## MgAg2TiS4 in I-4
PBEsol results
E_form: -0.84 eV atom⁻¹

## cubic Ba2NbSnO6 in Fm-3m
LDA results
E_form: -2.85 eV atom⁻¹

## monoclinic magnesium molybdate in P21/c
LDA results
E_form: -2.25 eV atom⁻¹
expt.: MgMoO4 (C2/m): formation enthalpy = -329.9 kcal/mol (298 K)

## monoclinic strontium metavanadate in C2/m
RPA@r²SCAN results
E_form: -2.64 eV atom⁻¹

## rhombohedral Ga4Al3As7 in R3m
rev-vdW-DF2 results
remark: doubtful: it includes the strain energy of another functional's geometry
E_form: -0.39 eV atom⁻¹

## tetragonal MgCu2GeTe4 in I-42m
r²SCAN results
E_form: -0.34 eV atom⁻¹

## monoclinic Pb3Si5 in Cm
HSE06 results
E_form: 0.34 eV atom⁻¹

## triclinic Mg3Zn3S2Se2Te2 in P1
r²SCAN-L results
remark: doubtful: it includes the strain energy of another functional's geometry
E_form: -1.00 eV atom⁻¹